Crystal; Case; Method; Remark; Result
gas-phase reaction W(OMe)6 → WH(OMe)5 + HCHO; -; r²SCAN-D4//PBE0-D3(BJ); not checked against measurements; molar enthalpy of reaction, Δ_rH_m, at 298 K 201.4 kJ/mol
gas-phase protolysis Ir(acac)(CO)2 + H2O2 → Ir(OOH)(CO)2 + Hacac; Hacac: acetylacetone (enol), acac: acetylacetonate; r²SCAN-D4//ωB97X-D3(BJ); the same calculation in ωB97M-V missed its lab check on transition metals' reaction enthalpies; H(products) − H(reactants) at 298 K 92.3 kJ/mol
gas-phase reaction TiI4 + H2S → TiI3(SH) + HI; -; ωB97M-V//PBE0-D3(BJ); not checked against measurements; "molar enthalpy of reaction, Δ_rH_m, at 298 K 40.8 kJ/mol; Δ_rG (298 K, 1 bar) 34 kJ/mol; Δ_rG (500 K, 1 bar) 28 kJ/mol; Δ_rG (700 K, 1 bar) 21 kJ/mol"
the gas-phase reaction RuBr3 + H2 → RuHBr2 + HBr; -; CCSD(T)//PBE0-D3(BJ); "not checked against measurements; the program warned about an electronic state"; molar enthalpy of reaction, Δ_rH_m, at 298 K 13.2 kJ/mol
the gas-phase reaction AlMeCl2 + H2O → AlMeCl(OH) + HCl; -; PBE0-D3(BJ); not checked against measurements; "molar enthalpy of reaction, Δ_rH_m, at 298 K 23.0 kJ/mol; reaction entropy change at 298 K, 1 bar -1 J/(mol K)"
gas-phase reaction MoF6 → MoF5 + F; -; ωB97M-V//PBE0-D3(BJ); -; 298 K enthalpy of reaction 346.9 kJ/mol
gas-phase reaction Mo(NEt2)6 + NH3 → Mo(NH2)(NEt2)5 + HNEt2; -; r²SCAN-D4//PBE0-D3(BJ); "not checked against measurements; a species has a lower, rearranged form"; molar enthalpy of reaction, Δ_rH_m, at 298 K -18.8 kJ/mol
protolytic cleavage of a ligand from TiCl4 by (CH3)3CNH2 yielding Ti((CH3)3CNH)Cl3 and HCl in the gas phase; -; ωB97M-V//ωB97X-D3(BJ); this method missed its lab check on transition metals' reaction enthalpies; "H(products) − H(reactants) at 298 K 31.3 kJ/mol; Gibbs free energy of reaction at 100 °C and 1 bar 35.1 kJ/mol; Gibbs free energy of reaction at 200 °C and 1 bar 36.7 kJ/mol; Gibbs free energy of reaction at 300 °C and 1 bar 38.3 kJ/mol; Gibbs free energy of reaction at 400 °C and 1 bar 39.8 kJ/mol"
gas-phase reaction V(OEt)4 + H2O → V(OH)(OEt)3 + EtOH; -; ωB97M(2)//PBE0-D3(BJ); not checked against measurements; molar enthalpy of reaction, Δ_rH_m, at 298 K 17.4 kJ/mol
gas-phase reaction BBr3 → BBr2 + Br; -; r²SCAN-D4//PBE0-D3(BJ); not checked against measurements; 298 K enthalpy of reaction 397.9 kJ/mol
the gas-phase oxidative addition RhCl(PF3) + N2H4 → Rh(NH2)2Cl(PF3); -; ωB97M-V//ωB97X-D3(BJ); "this method missed its lab check on transition metals' reaction enthalpies; the path may end in a higher isomer of the product"; "H(products) − H(reactants) at 298 K -162.2 kJ/mol; Gibbs free energy of reaction at 100 °C and 1 bar -92.9 kJ/mol; Gibbs free energy of reaction at 200 °C and 1 bar -74.5 kJ/mol; Gibbs free energy of reaction at 300 °C and 1 bar -56.5 kJ/mol; Gibbs free energy of reaction at 400 °C and 1 bar -38.8 kJ/mol"
gas-phase reaction AlH2(NMe2) → AlH3 + MeN=CH2; -; CCSD(T)//PBE0-D3(BJ); not checked against measurements; molar enthalpy of reaction, Δ_rH_m, at 298 K 188.9 kJ/mol